Simulation summary

At the r²SCAN level, As2CoIrZr2 (space group Pm) shows an electron DOS mass m_de of 2.6 m0, an effective density of states at the conduction band edge at room temperature of 1e+20 per cm³, an energy of the next conduction band above the lowest one of 0.23 eV, a m_h* of 0.95 m0, an effective hole mass for density of states calculations of 1.5 m0 and an effective density of states in the valence band at room temperature of 4.8e+19 per cm³.